single Mo atom on freestanding pristine monolayer 1H-MoSe<sub>2</sub> by rev-vdW-DF2 on r2SCAN+rVV10 geometries (remark: not checked against measurements; assumes that the spin changes freely; a lower state that displaces an atom of the sheet isn't counted) => barrier to pass through the sheet from its deepest site 1.30 eV
adsorbate-free Co (0001) facet, surface Co atom (bonded to 9 Co, and to C of the adsorbate; level with the adsorbate-free surface's top heavy atom; one of 6 alike) beside reacted GaMe3 (split into CH3Ga (on Co) and 2 × CH3 (on Co)), surface concentration Γ = 1.19 nm⁻² by RPBE ΔSCF on r2SCAN+rVV10 geometries (remark: its lab check passed, but had no case like this; its calibration, in a metal, may not carry over; other products may be lower; about the mean of a spin-split line) => core-level Co 2p3/2 binding energy (from the Fermi level, calibrated to one measured line) 778.15 eV